Computed values

| formula | symmetry | case | functional | remark | result |
|---|---|---|---|---|---|
| monoclinic HfO2 | P21/c | Li on Hf's site, net spin 1 μB at charge 0 and 0 μB at charge -1 | HSE06 | such values missed their lab check | energy of the effective phonon mode at charge 0, 1D configuration coordinate for the 0/-1 transition 29 meV; structural relaxation energy of the q = -1 state from the atomic positions of the q = 0 state 1.61 eV; Huang-Rhys parameter for charge state -1, from the relaxed geometry of charge state 0 48; energy of the effective phonon mode at charge -1, 1D configuration coordinate for the 0/-1 transition 30 meV; FWHM at 0 K of the luminescence from electron capture by a centre of charge 0 0.58 eV |
| bixbyite In₂O₃ | Ia3̄ | sulfur substitutional on oxygen (S(O)), net magnetization 0 μB (q = +6), 1 μB (q = +5) | r2SCAN | it has rearranged away from the named sites; the same atoms are lower as another defect; one charge is never the lowest (negative U); an unsure charge correction; one vibration describes it poorly; such values missed their lab check | energy of the effective phonon mode at charge +6, 1D configuration coordinate for the +6/+5 transition 69 meV; energy of the effective phonon mode at charge +5, 1D configuration coordinate for the +6/+5 transition 28 meV |
| beta-Si3N4 | P63/m | Se on N's site, on the N site with 3 Si neighbours at a mean 1.73 Å, net spin 1 μB at charge +2 and 0 μB at charge +1, in a metastable form at charge +1 | r2SCAN | one charge would lose its carrier to a band; such values missed their lab check | energy of the effective phonon mode at charge +2, 1D configuration coordinate for the +2/+1 transition 52 meV; structural relaxation energy of the q = +1 state from the atomic positions of the q = +2 state 0.73 eV; Huang-Rhys parameter for charge state +1, from the relaxed geometry of charge state +2 10; energy of the effective phonon mode at charge +1, 1D configuration coordinate for the +2/+1 transition 60 meV; FWHM at 0 K of the luminescence from electron capture by a centre of charge +2 0.59 eV |
| α-quartz SiO₂ | - | palladium substitutional on silicon (Pd(Si)), net magnetization 1 μB (q = +1), 2 μB (q = 0) | r2SCAN | the spin is unsure; a lower state was found; such values missed their lab check | energy of the effective phonon mode at charge +1, 1D configuration coordinate for the +1/0 transition 19 meV; structural relaxation energy of the q = 0 state from the atomic positions of the q = +1 state 1.03 eV; Huang-Rhys parameter for charge state 0, from the relaxed geometry of charge state +1 30; energy of the effective phonon mode at charge 0, 1D configuration coordinate for the +1/0 transition 26 meV; FWHM at 0 K of the luminescence from electron capture by a centre of charge +1 0.57 eV |
| InGaZnO₄ | P2/m | hydrogen-fluorine pair (Hᵢ–Fᵢ), cation-ordered cell, M = 1 μB at charge +1, M = 0 μB at charge 0 | HSE06 | the same atoms are lower as another defect; such values missed their lab check | energy of the effective phonon mode at charge +1, 1D configuration coordinate for the +1/0 transition 25 meV; structural relaxation energy of the q = 0 state from the atomic positions of the q = +1 state 1.49 eV; Huang-Rhys parameter for charge state 0, from the relaxed geometry of charge state +1 45; energy of the effective phonon mode at charge 0, 1D configuration coordinate for the +1/0 transition 30 meV; FWHM at 0 K of the luminescence from electron capture by a centre of charge +1 0.56 eV |
| GaN | - | vacancy-indium pair (V(N)–In(Ga)), net magnetization 0 μB (q = +3), 1 μB (q = +2) | r2SCAN | one charge would lose its carrier to a band; such values missed their lab check | energy of the effective phonon mode at charge +3, 1D configuration coordinate for the +3/+2 transition 15 meV; structural relaxation energy of the q = +2 state from the atomic positions of the q = +3 state 0.80 eV; Huang-Rhys parameter for charge state +2, from the relaxed geometry of charge state +3 40; energy of the effective phonon mode at charge +2, 1D configuration coordinate for the +3/+2 transition 17 meV; FWHM at 0 K of the luminescence from electron capture by a centre of charge +3 0.37 eV |
| HfZrO4 | Pc | Mg on Hf's site, net spin 0 μB at charge 0 and 1 μB at charge -1 | DD-r2SCAN | the same atoms are lower as another defect; one charge is never the lowest (negative U); one vibration describes it poorly; such values missed their lab check | energy of the effective phonon mode at charge 0, 1D configuration coordinate for the 0/-1 transition 78 meV; energy of the effective phonon mode at charge -1, 1D configuration coordinate for the 0/-1 transition 36 meV |
| diamond cubic Si | Fd-3m | interstitial Au, net spin 1 μB at charge 0 and 0 μB at charge -1, in a metastable form at charge 0 | r2SCAN | one charge is never the lowest (negative U); one vibration describes it poorly; such values missed their lab check | energy of the effective phonon mode at charge 0, 1D configuration coordinate for the 0/-1 transition 16 meV; energy of the effective phonon mode at charge -1, 1D configuration coordinate for the 0/-1 transition 13 meV |
| monoclinic ZrO2 | P21/c | Li on Zr's site, net spin 1 μB at charge -2 and 0 μB at charge -3 | HSE06 | one charge is never the lowest (negative U); such values missed their lab check | energy of the effective phonon mode at charge -2, 1D configuration coordinate for the -2/-3 transition 39 meV; structural relaxation energy of the q = -3 state from the atomic positions of the q = -2 state 1.53 eV; Huang-Rhys parameter for charge state -3, from the relaxed geometry of charge state -2 31; energy of the effective phonon mode at charge -3, 1D configuration coordinate for the -2/-3 transition 45 meV; FWHM at 0 K of the luminescence from electron capture by a centre of charge -2 0.63 eV |